First-principles data

Ti₄CN [P2₁/c], (100) surface, Ti-terminated, with C beneath and, on the other side, Ti-terminated, with N beneath | DFT-r2SCAN | mean surface energy 2.81 J/m² | mean tensile surface stress averaged over directions 1.9 N/m